Computed values

Within r2SCAN + T-matrix and Boltzmann transport, a hafnium atom occupying a carbon lattice site in 4H-SiC (4H polytype, hexagonal (h) C site, charge +2, Hf relaxed off the site, like an interstitial beside a vacancy, no free-carrier scattering, 1e20 defects/cm³) (remark: this method missed its lab check on dopants that give free carriers; the defect's scattering is probably a little low) is found to have a mean defect-induced phonon scattering rate at 2 THz of 5.0 ns⁻¹, a mean defect-induced phonon scattering rate at 3 THz of 150 ns⁻¹, a mean defect-induced phonon scattering rate at 4 THz of 400 ns⁻¹, a mean defect-induced phonon scattering rate at 6 THz of 190 ns⁻¹, a mean defect-induced phonon scattering rate at 8 THz of 250 ns⁻¹ and a mean defect-induced phonon scattering rate at 12 THz of 230 ns⁻¹.